Computed values

SevenNet-l3i5 (machine-learned potential) run on BeBi4Ge2Zn [I-4, No. 82] finished: c44 = 8.67 GPa, Poisson's ratio (Voigt–Reuss–Hill average) = 0.401, longitudinal wave velocity of the polycrystalline aggregate = 2.666 km/s, polycrystalline shear wave velocity = 1.086 km/s, elastic-constant Debye temperature T_D = 116.7 K
PBEsol run on lead metasilicate [Pm-3m, No. 221], (001) in-plane biaxial strain of -1.5% (remark: doubtful: two programs disagree under PBEsol) finished: min. optical phonon freq. at Γ (imag. as negative) = 69.87 cm^-1
SevenNet-0+D3(BJ) (machine-learned potential) run on Br3ClS4Ti2 [P1, No. 1] finished: min. optical phonon freq. at Γ (imag. as negative) = 58.43 cm^-1
PBEsol run on Cr-Co compound CrCo5 [P-62m, No. 189] (remark: doubtful) finished: net magnetization = 0.6 μB per atom
HSE06 run on kesterite Cu2CdGeS4 [I-4] finished: computed lowest direct bandgap = 1.756 eV, hole effective mass (harmonic mean over directions) = 0.435 m_e [measured: Cu2CdGeS4 (wurtz-stannite, Pmn21): band gap = 2.0 eV (300 K, average or recommended value)]
r²SCAN run on AsIn2P [Pmn2_1, No. 31] (remark: without LO-TO splitting) finished: highest phonon wavenumber at q = 0 (without LO–TO splitting) = 319 cm^-1
PBEsol run on Ti-Mn-Al-Ga compound Ti2Mn2AlGa3 [I4mm, No. 107] finished: crystallographic density D_x = 6.565 g cm⁻³, average nearest-neighbor distance = 2.625 Å, lattice parameter along the a axis = 3.879 Å, c = 14.85 Å, average nearest-neighbor distance around Al (CN = 12) = 2.714 Å, average nearest-neighbor distance around Ga (CN = 12) = 2.703 Å
LDA run on Rb2PdH6 [Fm-3m], -1.6% uniaxial strain along [110] finished: E_strain = 0.353 meV per atom, uniaxial stress (tension positive) = -0.338 GPa
PBEsol run on sodium lanthanum indium chloride NaLaIn2Cl6 [R3, No. 146] finished: static relative permittivity = 14
r2SCAN+SOC run on Ba-Ca compound Ba3Ca [Fm-3m, No. 225] finished: mean density of states in a window of roughly ±0.2 eV centred on E_F = 1.658 states/eV per atom, average Fermi velocity = 2.283 10⁵ m/s
r²SCAN run on Al2Na2P2S [C2/m, No. 12] finished: crystallographic density D_x = 2.164 g cm⁻³, average nearest-neighbor distance = 2.464 Å, lattice parameter along the a axis = 13.06 Å, cell parameter along the b axis = 3.830 Å, c = 6.975 Å, conventional unit-cell parameter β = 121.4 °
r2SCAN+rVV10 run on GeBi2Te4 [R-3m], +1.5% uniaxial strain along [1-100], other dimensions held finished: E_strain = 1.723 meV per atom, uniaxial stress (tension positive) = 1.119 GPa